BH₂Cl(ads) on Mo(110) was studied in r²SCAN+rVV10//rev-vdW-DF2 (remark: the same calculation in rev-vdW-DF2 missed its lab check on binding energies), where its harmonic-oscillator adsorption free energy at 10 Pa, 200 °C equals -1.69 eV, its harmonic-oscillator adsorption free energy at 10 Pa, 300 °C equals -1.43 eV and its harmonic-oscillator adsorption free energy at 10 Pa, 400 °C equals -1.16 eV.